First-principles data

We ran r²SCAN on r²SCAN+rVV10 geometries on a surface Ru atom (bonded to 2 H and 9 Ru; level with the adsorbate-free surface's top heavy atom) beside intact adsorbed Zr(NMe2)4 on H-covered Ru(0001) (θ = 1 ML, fcc sites) (adsorbed at a surface density of 0.99 × 10¹⁴ per cm²) (remark: partly dissociated, with a bond stretched by over 18%; a bond of the surface opens) and found that its Bader charge on Ru in the ground state is 0.08 e and its Bader charge of Ru with the core hole (hole charge included) is -0.22 e.